Calculated properties

According to r²SCAN, MgHgCd<sub>2</sub>Te<sub>4</sub> (space group R3m) has an atomic volume of 34.9 Å3/atom.
According to SevenNet-0 (machine-learned potential), VNi<sub>7</sub>Ge<sub>2</sub> (space group I4/mmm) (under 6 GPa pressure) has an atomic volume of 12.3 Å3/atom.
According to r²SCAN, Pb<sub>7</sub>STe<sub>6</sub> (space group C2/m) has an atomic volume of 33.6 Å3/atom.
According to PBEsol, Gd<sub>4</sub>SnPTe<sub>2</sub> (space group Imma) (C2/m chemical order, 62% hetero-pairs) has an atomic volume of 27.7 Å3/atom.